With PBEsol, we obtain for the band of the bend of OH bonded to Si (mixed with the motion of the slab's own bonds; Si-O stretch of OH bonded to Si; the 2nd highest in wavenumber of 3 such; one mode per cell) at the reacting site after the step O-H* + SiMe3Cl → O-SiMe3* + HCl on amorphous SiO2 with 4.1 OH/nm² (supercell cross-section 1.5 nm²) (remark: not checked against measurements; one small patch, and a learned potential made the glass; the product may have lower forms) an infrared intensity (per cell, field normal to the surface) of 2.8 km/mol. With ωB97X-D3(BJ), we obtain for gaseous SiHEt3⁺ (doublet, cation of: triethylsilane) a Si-H distance (center to ligand) of 1.480 Å, a shortest Si-C distance (center to ligand) of 1.844 Å, a longest Si-C distance (center to ligand) of 2.174 Å, a smallest C-Si-C angle of 103 degrees, a largest C-Si-C angle of 119 degrees and a smallest C-Si-H angle of 97 degrees. With r²SCAN, we obtain for an O atom (bonded to 4 In; 3.41 Å from the defect) at an O vacancy (charge +2; the missing O was bonded to 3 In; nearest metals In at 2.2 Å, In at 2.6 Å, In at 2.7 Å, In at 3.4 Å and In at 3.7 Å) in amorphous In2O3 (remark: such values missed their lab check; a learned potential made the glass; includes a lasting rearrangement of the glass) a quadrupole coupling C_Q of ¹⁷O of -1.88 MHz and a field-gradient asymmetry η of 0.13. With HSE06 on r2SCAN geometries, we obtain for an O atom (bonded to 1 In, 1 Ga and 1 Zn; 1.50 Å from the defect) at an O vacancy holding two H (charge +2; as one H on metal and a hydroxyl; the missing O was bonded to 2 In and 2 Ga; nearest metals Ga at 1.8 Å, Ga at 2.2 Å, In at 2.4 Å, In at 2.5 Å and Zn at 3.5 Å) in amorphous multicomponent oxide with In, Ga and Zn cations in a mole ratio of 4:2:3 (remark: such values missed their lab check; a learned potential made the glass) a quadrupole coupling C_Q of ¹⁷O of 4.10 MHz. Calculations on La on the Hf sublattice at the 180° domain boundary on (010) in polar orthorhombic Hf0.5Zr0.5O2 (Pca2_1, No. 29) (with the tetragonal pattern reversed and the polar layers in register, which is locally Pbca, cations ordered in planes that alternate along c, at +1% biaxial strain across the polar axis, charge -1, defect at (0, 0, 0) of the non-polar parent's cell, one defect per 53 Å² of wall, wall moving with oxygen crossing the cation plane) with PBEsol on r2SCAN+rVV10 geometries (remark: not checked against measurements; uncorrected for its images' field, which can attract the wall) yield a barrier for the wall to step through the defect (easier direction) of 0.760 eV, a barrier for the wall to step through the defect (harder direction) of 0.832 eV, a highest overall climb for the wall to pass the defect (easier direction) of 0.848 eV and a highest overall climb for the wall to pass the defect (harder direction) of 0.928 eV. Calculations on ML SnSe (structure type: SnS) (relaxed from an initially polar configuration at a biaxial strain of +2%) with PBEsol (remark: not checked against measurements) yield a valence band maximum relative to the vacuum above of -4.448 eV and a conduction band minimum relative to the vacuum above of -3.615 eV. With HSE06, we obtain for an N vacancy near the interface of Si3N4 on the polar faces of Al0.25Ga0.75N (2.3 Å into the amorphous Si3N4 from interface 2, the N face, (000-1), of Al0.25Ga0.75N against Si3N4, at a site bonded to 3 Si) (remark: one site in one model; the defect moves or rebonds away from this site; this method missed its lab check) an isotropic Si-29 hyperfine coupling of the atom with the most spin (charge state +2) of -894.9 MHz. With HSE06, we obtain for rock-salt HgTe (Fm-3m) (r2SCAN structure) (remark: without dispersion, so weakly bound layers or chains may lie too far apart; the lattice has imaginary phonons at 295 K in one or more functionals) a ballistic conductance per area (across the (001) plane) of 0.547 ×10¹⁵ S/m², a ballistic conductance per area (across the (110) plane) of 0.604 ×10¹⁵ S/m² and a ballistic conductance per area (across the (111) plane) of 0.616 ×10¹⁵ S/m².